HSE06 on r²SCAN geometries gives an O atom (bonded to 1 In and 1 Ga; 3.37 Å from the defect) at interstitial H (charge -1; as H on metal; nearest metals Zn at 1.7 Å, Zn at 1.7 Å, Ga at 2.8 Å, Zn at 3.4 Å and Ga at 3.5 Å) in amorphous InGaZnO<sub>4</sub> (remark: such values missed their lab check; a learned potential made the glass; usually not the lowest form at this charge; includes a lasting rearrangement of the glass) a C_Q(¹⁷O) of -5.98 MHz.